Simulation summary

thorium(IV) phosphide (Th3P4) (I-43d) by HSE06 with spin-orbit coupling => Eg,dir − Eg (HSE06+SOC) 0.18 eV, HSE06 band gap reduction due to spin-orbit coupling 0.12 eV